First-principles data

With HISS, we obtain for amorphous indium gallium zinc oxide (In:Ga:Zn = 4:1:1 in atomic ratio) with interstitial oxygen (at a site where it relaxes in charge state 0 to a peroxide ion, with O–In bonds of 2.10 and 2.37 Å on one O and 2.23 and 2.28 Å on the other) (remark: a learned potential made the glass; not checked against measurements, and a related check on crystals missed; one site in one model) a (2-/0) defect level below the bottom of the conduction band of 1.31 eV and a (2-/0) defect level above the top of the valence band of 1.88 eV. With DD-RSH-CAM, we obtain for interstitial Ta (Taᵢ) in α-aluminum oxide in R3̄c, No. 167 (remark: a lower state may be missing; the guest may have taken a host atom's site; spin-orbit coupling matters here, and is left out; less sure for a partly filled d or f shell; an unsure finite-size correction; the host's gap may be too wide; this method missed its lab check) a (4+/5+) defect level below the bottom of the conduction band of 5.75 eV. Calculations on an adatom of Ti on free-standing monolayer h-BN with DFT-HSE06 (remark: the electrons may not be bound; the conduction band edge is a weakly bound state; such values missed their lab check) yield a (-/0) defect level below the bottom of the conduction band of -0.23 eV. With HISS, we obtain for O-vacancy defect in a-In-Ga-Zn-O of metal composition In:Ga:Zn = 1:3:2 (atomic) (168-atom model no. 5) (remark: a learned potential made the glass; not checked against measurements) a (+2/0) charge transition level below the conduction band minimum, between the most stable site of each charge state of 0.33 eV. Calculations on one F atom replacing one O atom in a-InGaZnO₄ (original O-site coordination: 1 Ga + 2 In at 1.82, 2.10 and 2.11 Å, respectively) with DFT-r2SCAN (remark: a learned potential made the glass; not checked against measurements; one site in one model; in a larger cell the conduction band may take its electrons; includes a lasting rearrangement of the glass) yield a (-/+) defect level below the bottom of the conduction band of -1.04 eV. With DD-PBE0, we obtain for self-trapped holes (a peroxide at charge +2) in amorphous In-Ga-Zn oxide (In:Ga:Zn = 3:1:2) (on atoms within a few Å of an O site at the top of the valence band, originally bonded to Zn at 1.86 Å, Zn at 1.92 Å, Zn at 1.96 Å) (remark: a learned potential made the glass; not checked against measurements, and a related check on crystals missed; one site in one model) a (0/2+) defect level below the bottom of the conduction band of 1.60 eV and a (0/2+) defect level above the top of the valence band of 1.42 eV. With DFT-r2SCAN, we obtain for a peroxide O-O bond arising from self-trapping of holes (net charge +2) in amorphous In-Ga-Zn-O with [In]:[Ga]:[Zn] = 2:1:3 (within a few Å of an O site at EV, initially d(O–Zn) = 1.93 Å and d(O–In) = 2.04, 2.07 Å) (remark: a learned potential made the glass; not checked against measurements, and a related check on crystals missed; a single hole may be bound too weakly; one site in one model; the holes would rather be in the valence band) a (+/2+) defect level below the bottom of the conduction band of 1.36 eV and a (+/2+) defect level above the top of the valence band of -0.16 eV. With DFT-r2SCAN, we obtain for an interstitially incorporated O₂ molecule in amorphous-phase Ga₂O₃ (site beside a cavity, triplet O₂ when q = 0, no metal–O bond at either end) (remark: a learned potential made the glass; not checked against measurements, and a related check on crystals missed; one site in one model) a (2-/0) defect level below the bottom of the conduction band of 0.34 eV, a (-/0) defect level below the bottom of the conduction band of 0.02 eV and a (2-/-) defect level below the bottom of the conduction band of 0.65 eV. Calculations on substitutional Cl at the O site in a-InGaZnO with In:Ga:Zn = 1:3:6 (mean value over the sites) with HSE06 (relaxed in HSE06) (remark: a learned potential made the glass; not checked against measurements; some of its traps are shallow in r2SCAN, and may ionise in a larger cell) yield a (-/+) defect level below the bottom of the conduction band of -0.33 eV. Calculations on interstitial oxygen in amorphous indium gallium oxide (In:Ga = 3:1) (mean value over the sites) with HSE06 (relaxed in HSE06) (remark: a learned potential made the glass; not checked against measurements, and a related check on crystals missed; the RPA puts such levels lower in energy) yield a (2-/0) defect level below the bottom of the conduction band of 0.64 eV. With DFT-HSE06, we obtain for substitutional F at the O site in a-InGaZnO with In:Ga:Zn = 1:4:1 (at an O site with original bond lengths of 1.85, 1.90 and 2.13 Å (Ga–O) and 2.20 Å (Zn–O)) (remark: a learned potential made the glass; not checked against measurements; one site in one model) a (-/+) defect level below the bottom of the conduction band of -0.65 eV. Calculations on substitutional F at the O site in a-InGaZnO with In:Ga:Zn = 2:1:1 (original O-site coordination: 1 Ga + 2 In at 1.87, 2.10 and 2.25 Å, respectively) with HISS (remark: a learned potential made the glass; not checked against measurements; one site in one model) yield a (-/+) defect level below the bottom of the conduction band of -0.79 eV. Calculations on substitutional Cl at the O site in a-InGaZnO with In:Ga:Zn = 2:3:1 (O site, d(O–Ga) = 1.87, 2.04 Å and d(O–In) = 2.26, 2.41 Å in the pristine structure) with DFT-r2SCAN (remark: a learned potential made the glass; not checked against measurements; one site in one model; may include the glass's own relaxation; in a larger cell the conduction band may take its electrons) yield a (-/+) defect level below the bottom of the conduction band of -1.00 eV. With HISS, we obtain for the Cl_O defect in a-In-Zn-O (In/Zn = 1/1) (on the oxygen site formerly bound to zinc at 1.96 and 2.22 Å and to indium at 2.09 and 2.14 Å) (remark: a learned potential made the glass; not checked against measurements; one site in one model; includes a lasting rearrangement of the glass) a (-/+) defect level below the bottom of the conduction band of -0.90 eV. Calculations on the N_O defect in a-In-Ga-O (In/Ga = 1/5) (O site originally coordinated by two Ga at 1.83 and 1.85 Å and one In at 2.13 Å) with DD-PBE0 (remark: a learned potential made the glass; not checked against measurements, and a related check on crystals missed; a single hole may be bound too weakly; one site in one model) yield a (0/+) defect level below the bottom of the conduction band of 2.36 eV, a (-/0) defect level below the bottom of the conduction band of 1.51 eV, a (0/+) defect level above the top of the valence band of 2.10 eV and a (-/0) defect level above the top of the valence band of 2.94 eV. Calculations on H_i in a-In₂O₃ (180-atom model no. 5) with HISS (remark: a learned potential made the glass; not checked against measurements) yield a (+1/-1) transition level below the conduction band minimum (most stable site for each charge state, hydride only for charge -1) of -0.99 eV and a (+1/-1) charge transition level below the conduction band minimum, between the most stable site of each charge state of -0.65 eV.